Calculated properties

crystal, space group, functional, result
FrK2PtO2, "Pnnm, no. 58", r2SCAN, valence-band effective DOS at room temperature 1.1e+21 cm^-3; ΔE to next VB (same spin) 0.00 eV; separation of the valence-band edges of the two spin channels 0.26 eV
Na2VO(P2O7), "P2_1/c, no. 14", r²SCAN+U, valence-band effective DOS at room temperature 2.8e+20 cm^-3; ΔE to next VB (same spin) 0.09 eV; separation of the valence-band edges of the two spin channels 0.13 eV
Gd4Si3S12, P21/c, r2SCAN, valence-band effective DOS at room temperature 1.2e+20 cm^-3; ΔE to next VB (same spin) 0.00 eV; separation of the valence-band edges of the two spin channels 0.06 eV
LuVO3, "Pnma, no. 62", r²SCAN+U, valence-band effective DOS at room temperature 6.8e+20 cm^-3; ΔE to next VB (same spin) 0.00 eV; separation of the valence-band edges of the two spin channels 2.39 eV
Na2USnCl8, P2/m, r²SCAN+U, valence-band effective DOS at room temperature 8.7e+19 cm^-3; ΔE to next VB (same spin) 0.68 eV; separation of the valence-band edges of the two spin channels 0.04 eV
NaEuCr2O8, "I-4, no. 82", r2SCAN, valence-band effective DOS at room temperature 5.1e+20 cm^-3; ΔE to next VB (same spin) 0.00 eV; separation of the valence-band edges of the two spin channels 0.09 eV
C16H26Cl2CoN2O2, P-1, r²SCAN+rVV10, valence-band effective DOS at room temperature 1.6e+20 cm^-3; ΔE to next VB (same spin) 0.08 eV; separation of the valence-band edges of the two spin channels 0.05 eV
CsMn2SnCl8, "P-3, no. 147", r²SCAN+U+rVV10, valence-band effective DOS at room temperature 1e+21 cm^-3; ΔE to next VB (same spin) 1.24 eV; separation of the valence-band edges of the two spin channels 0.90 eV
hexagonal CsMgPO4·6H2O, -, r²SCAN+rVV10, valence-band effective DOS at room temperature 1.7e+21 cm^-3; energy spacing of the two uppermost valence bands 0.00 eV
Sc3CrS6, R-3, r2SCAN, valence-band effective DOS at room temperature 1.3e+19 cm^-3; ΔE to next VB (same spin) 0.09 eV; separation of the valence-band edges of the two spin channels 0.02 eV
CrNpMoO6, "P-31c, no. 163", r²SCAN+U, valence-band effective DOS at room temperature 1.1e+20 cm^-3; ΔE to next VB (same spin) 0.18 eV; separation of the valence-band edges of the two spin channels 1.44 eV
CsPbPuS3, "P2_1/m, no. 11", r²SCAN+rVV10, valence-band effective DOS at room temperature 8.1e+19 cm^-3; ΔE to next VB (same spin) 0.19 eV; separation of the valence-band edges of the two spin channels 1.53 eV
CdMnBr4, "R-3m, no. 166", r²SCAN+U+rVV10, valence-band effective DOS at room temperature 1.6e+20 cm^-3; ΔE to next VB (same spin) 0.00 eV; separation of the valence-band edges of the two spin channels 0.53 eV
Rb3GdF6, "C2, no. 5", r2SCAN, valence-band effective DOS at room temperature 2.7e+21 cm^-3; ΔE to next VB (same spin) 0.00 eV; separation of the valence-band edges of the two spin channels 0.76 eV
CoMnSc2O6, "P2_1/c, no. 14", r²SCAN+U, valence-band effective DOS at room temperature 9.4e+19 cm^-3; ΔE to next VB (same spin) 0.00 eV; separation of the valence-band edges of the two spin channels 0.12 eV
Fr2RbGdCl6, "Fm-3m, no. 225", r²SCAN+rVV10, valence-band effective DOS at room temperature 1.1e+21 cm^-3; ΔE to next VB (same spin) 0.00 eV; separation of the valence-band edges of the two spin channels 0.00 eV
C5H6O7U, P21, r²SCAN+rVV10, valence-band effective DOS at room temperature 1.3e+21 cm^-3; energy spacing of the two uppermost valence bands 0.00 eV
Bi4Mn3ScO12, "C2, no. 5", r²SCAN+U, valence-band effective DOS at room temperature 5.2e+19 cm^-3; ΔE to next VB (same spin) 0.60 eV; separation of the valence-band edges of the two spin channels 1.14 eV
TlCd2MnBr8, "P-1, no. 2", r²SCAN+U+rVV10, valence-band effective DOS at room temperature 1.2e+20 cm^-3; ΔE to next VB (same spin) 0.02 eV; separation of the valence-band edges of the two spin channels 0.07 eV
C11H15NO7S2V, "P-1, no. 2", r²SCAN+rVV10, valence-band effective DOS at room temperature 8.8e+20 cm^-3; ΔE to next VB (same spin) 0.01 eV; separation of the valence-band edges of the two spin channels 1.54 eV
K2TiF5, "Pnma, no. 62", r²SCAN+U, valence-band effective DOS at room temperature 1.1e+21 cm^-3; ΔE to next VB (same spin) 0.00 eV
Ca3Cu2Ni(PO4)4, "P2_1, no. 4", r²SCAN+U, valence-band effective DOS at room temperature 4.4e+20 cm^-3; ΔE to next VB (same spin) 0.00 eV; separation of the valence-band edges of the two spin channels 0.36 eV
Am4Zr3TiO14, "R-3m, no. 166", r2SCAN, valence-band effective DOS at room temperature 5.3e+20 cm^-3; ΔE to next VB (same spin) 0.00 eV; separation of the valence-band edges of the two spin channels 2.14 eV
Tl2HgNpCl6, "R3, no. 146", r²SCAN+rVV10, valence-band effective DOS at room temperature 1.7e+20 cm^-3; ΔE to next VB (same spin) 0.08 eV; separation of the valence-band edges of the two spin channels 0.29 eV
CrSn2F6, "C2/c, no. 15", r²SCAN+U+rVV10, valence-band effective DOS at room temperature 9.6e+20 cm^-3; ΔE to next VB (same spin) 0.00 eV; separation of the valence-band edges of the two spin channels 1.67 eV
Pb3EuI8, "R-3m, no. 166", r²SCAN+rVV10, valence-band effective DOS at room temperature 4.1e+20 cm^-3; ΔE to next VB (same spin) 0.00 eV; separation of the valence-band edges of the two spin channels 2.22 eV
Li3NpV2Se6, "P-1, no. 2", r2SCAN, valence-band effective DOS at room temperature 6.5e+19 cm^-3; ΔE to next VB (same spin) 0.12 eV; separation of the valence-band edges of the two spin channels 0.75 eV
CuMg2V2O8, "P2_1/c, no. 14", r2SCAN, valence-band effective DOS at room temperature 3.2e+20 cm^-3; ΔE to next VB (same spin) 0.00 eV; separation of the valence-band edges of the two spin channels 0.07 eV
Na3U3NpN8, R-3m, r2SCAN, valence-band effective DOS at room temperature 6.2e+20 cm^-3; ΔE to next VB (same spin) 0.14 eV; separation of the valence-band edges of the two spin channels 0.15 eV
BaPuV2O8, C2/m, r2SCAN, valence-band effective DOS at room temperature 7.9e+20 cm^-3; ΔE to next VB (same spin) 0.17 eV; separation of the valence-band edges of the two spin channels 1.25 eV
FeF3·9H2O, "R3, no. 146", r²SCAN+U+rVV10, valence-band effective DOS at room temperature 6.3e+20 cm^-3; ΔE to next VB (same spin) 0.00 eV; separation of the valence-band edges of the two spin channels 0.34 eV
Na3Ti2VSe6, "C2/m, no. 12", r2SCAN, valence-band effective DOS at room temperature 2.9e+19 cm^-3; ΔE to next VB (same spin) 0.12 eV; separation of the valence-band edges of the two spin channels 0.80 eV